Formula; System; Method; Remark; Result
F at the Σ11 [1-10] symmetric tilt grain boundary with (113) boundary plane in fcc Cu; GB solute coverage = 1.18 atoms nm⁻²; r²SCAN; this method missed its lab check; energy change on moving the solute from its most stable bulk Cu site to the most stable segregation site (negative if bound) -0.47 eV
Mn diffusing along the Cu(111)/TiN(111) CSL interface (Ti termination); 4:3 lattice match, 30° rotation, strains of -2.4% and -2.4% in TiN; r²SCAN; "this method missed its lab check; an idealized interface; may depend on the cell's width"; ΔE for moving the solute from its most stable bulk Cu site to the segregation site (negative = downhill) 0.02 eV
Mn diffusion along the coincidence interface of Cu(111) with β-Si3N4(0001); matched at 9:1 surface cells, rotated by 0°, Si3N4 strained by -0.3% and -0.3%; GGA-PBEsol; "the same calculation in r2SCAN missed its lab check; an idealized interface"; ΔE for moving the solute from its most stable bulk Cu site to the segregation site (negative = downhill) -0.27 eV